| Crystal | Space group | Case | Method | Tensile surface stress averaged over directions [N/m] |
|---|---|---|---|---|
| (0001)-oriented ScRh3Ga2 surface | P-3m1, No. 164 | top layer a half layer of Sc, then Rh | r2SCAN | 1.6 |
| (10-10)-oriented hexagonal Ge2Sb2Te5 surface | - | top layer a half layer of Ge2Te, then SbTe2 | r²SCAN+rVV10 | 1.1 |